Calculated properties

We ran r2SCAN on oxygen vacancy in amorphous indium–gallium–zinc oxide (In:Ga:Zn atomic ratio 3:1:1) (mean over sites, E_F = E_c, versus ½O2) (remark: a learned potential made the glass; not checked against measurements; some of its traps are shallow in r2SCAN, and may ionise in a larger cell) and found that its formation energy in charge state 0 is 3.53 eV. We ran HSE06 (relaxed in HSE06) on one added water molecule (whole or as two hydroxyls) in amorphous In-Zn oxide (In:Zn = 1:3) (at a site beside a void where it rests at charge 0 as two hydroxyls, with O bonded to Zn at 1.95 Å, Zn at 2.09 Å, Zn at 2.13 Å, and O bonded to Zn at 2.01 Å, In at 2.19 Å, Zn at 2.46 Å, Fermi level at the conduction band minimum, against water vapour) (remark: a learned potential made the glass; not checked against measurements, and a related check on crystals missed; without dispersion; one site in one model; includes a lasting rearrangement of the glass) and found that its formation energy in charge state 0 is -0.54 eV. We ran HSE06 (relaxed in HSE06) on chlorine interstitial defect in a-In-Zn-O, In/Zn = 1/5 (at a site where it relaxes in charge state -1 to a chloride ion with Cl–Zn bond lengths of 2.38, 2.44 and 2.66 Å, Fermi level at the CBM, relative to ½Cl2) (remark: a learned potential made the glass; not checked against measurements; one site in one model; includes a lasting rearrangement of the glass) and found that its formation energy in charge state -1 is -0.50 eV. We ran HISS on a missing C atom near the interface of SiO2 on the polar faces of 4H-SiC (0.6 Å into the 4H-SiC from interface 2, the C face, (000-1), of 4H-SiC against SiO2, at a site bonded to 4 Si, Fermi level at the VBM of 4H-SiC, against graphite) (remark: one site in one model; not checked against measurements) and found that its defect formation energy in charge state 0 is 4.87 eV, its defect formation energy in charge state -1 is 8.20 eV and its defect formation energy in charge state -2 is 11.80 eV.